Task: estimate the LDA result for a Re-for-Si substitution in Mg2SiO4 (Cmc21) (1 in every 6 substituted) (remark: doubtful: the moment doesn't fit the electron count, so bands are partly filled on this k-mesh).
Answer: total spin magnetic moment of the cell 2.481 μB and largest single-site spin moment (m_max) 1.879 μB

Q: What does PBEsol give for a neutral Br-on-Ca antisite defect in KCaBr3 (R-3) (periodic cell with 30 atoms)?
A: The total spin magnetic moment of the cell is 3 μB and the largest single-site spin moment (m_max) is 0.986 μB.

Task: estimate the r2SCAN result for a Pd-for-Si substitution in beta-NaFeO2-type MgSiN2 (1 in every 8 substituted).
Answer: total spin magnetic moment of the cell 1.999 μB and largest single-site spin moment (m_max) 0.812 μB

Q: What does PBEsol give for a Sb-for-S substitution (site 2 of 10) in AgZn3InS5 (P1) (1 in every 20 substituted)?
A: The total spin magnetic moment of the cell is 1 μB and the largest single-site spin moment (m_max) is 0.226 μB.